Simulation summary

SrFe2(PO4)2 in No. 14 was studied in r2SCAN+U, where its electron occupation of the 3d subshell per iron atom equals 6.2, its centroid of the occupied Fe 3d PDOS (E_VBM = 0) equals -3.31 eV, its electron occupation of the 3p subshell per phosphorus atom equals 1.0, its centroid of the occupied P 3p PDOS (E_VBM = 0) equals -6.47 eV, its electron occupation of the 2p subshell per oxygen atom equals 5.1 and its centroid of the occupied O 2p PDOS (E_VBM = 0) equals -4.24 eV.